Calculated properties

compound; symmetry; system; theory; remark; ω_max(Γ) [cm⁻¹]
ordered Mg0.25Cd0.25Hg0.5S; I-42m; -; PET-OMAD-S (machine-learned potential); without LO-TO splitting; 334
H6O2ICl; R3m; -3% biaxial strain in the (0001) plane; optB88-vdW; "doubtful: it relaxed to a cell whose proportions differ from the given one's by over 8%; without LO-TO splitting"; 2821
In3NP2; C222; -; GGA-PBEsol; without LO-TO splitting; 465
CsAlSi; P-6m2; -; r2SCAN meta-GGA; without LO-TO splitting; 434
Li7TaO6; R3; -2.4% biaxial strain in the (0001) plane; GGA-PBEsol; without LO-TO splitting; 764
Mg2YNbO6; R3; on the lattice of Mg2ScNbO6; r2SCAN meta-GGA; without LO-TO splitting; 767
aluminum niobate (AlNbO4); C2/c; -; GGA-PBEsol; without LO-TO splitting; 811
PdCu2; C2/m; +2.4% uniaxial strain along [100]; r2SCAN meta-GGA; without LO-TO splitting; 238